Calculated properties

Formula & Symmetry & Functional & Room-temperature resistivity [μΩ cm] \\
\hline
TiTa3C4 & Pm-3m & r²SCAN & 16.0 \\